Cd5S2Se3 (space group Cm), neutral Se vacancy (site 1 of 3), 30-atom cell, from the pure elements
functional: AM05
remark: doubtful: it includes the strain energy of another functional's geometry
E_form: 2.83 eV

BeCdSn2As4 (space group I-42m), neutral Be vacancy, 32-atom cell, from the pure elements
functional: vdW-DF3-opt2
remark: doubtful: it includes the strain energy of another functional's geometry
E_form: 1.86 eV

ordered Ga2.5Al1.5N3As (space group P3m1), neutral arsenic vacancy (next to 4 Ga), pure-element reservoirs, 48-atom supercell
functional: LDA
remark: doubtful: it includes the strain energy of another functional's geometry
E_form: -1.82 eV

SrPbSn2O6 (space group Imm2), neutral oxygen vacancy (site 2 of 3), pure-element reservoirs, 30-atom supercell
functional: SevenNet-0 (machine-learned potential)
E_form: 3.82 eV

Zr3Pd5 (space group P4/mmm), neutral Zr vacancy (14-fold site), 32-atom cell, Zr-rich
functional: HSE06
remark: doubtful: it includes the strain energy of another functional's geometry
E_form: 3.18 eV

Mg2Ir2Ga (space group P4/mbm), neutral antisite gallium on the magnesium sublattice, pure-element reservoirs, 40-atom supercell
functional: HSE06
remark: doubtful: it includes the strain energy of another functional's geometry
E_form: 0.42 eV

K2CuBr3 (space group Pnma), neutral potassium vacancy (7-fold site), pure-element reservoirs, 48-atom supercell
functional: optB88-vdW
remark: doubtful: it includes the strain energy of another functional's geometry
E_form: 3.96 eV

Cs3OsO4 (space group I4/mmm), neutral oxygen vacancy, pure-element reservoirs, 32-atom supercell
functional: PBEsol
E_form: 2.63 eV